Q: What does r2SCAN on HSE06 geometries give for the Mg–vacancy complex (Mg(Hf)–V(O)) in polar orthorhombic hafnium(IV) oxide (No. 29) (charge +1, spin 1/2, on the O site with 3 Hf at a mean 2.10 Å, about C1 symmetry, nucleus: Hf with 7 O at 2.09 to 2.21 Å, 2.14 Å from the atom with the most spin) (remark: this charge is never the stable one; the electron may be partly the host's own; the isotropic part lacks core polarization)?
A: The isotropic hyperfine coupling constant of ¹⁷⁷Hf is -20.6 MHz and the axial part (A∥ − A_iso)/2 of the ¹⁷⁷Hf hyperfine tensor is -0.80 MHz.